AlH2Cp adsorbed on Al-terminated D023-ZrAl3(110) by detailed balance with unit sticking on optB88-vdW//rev-vdW-DF2 (remark: the same calculation in rev-vdW-DF2 missed its lab check on binding energies) => log₁₀ of the desorption rate coefficient in s⁻¹ at 200 °C -7.0, log₁₀ of the desorption rate coefficient in s⁻¹ at 300 °C -2.6, log₁₀ of the desorption rate coefficient in s⁻¹ at 400 °C 0.4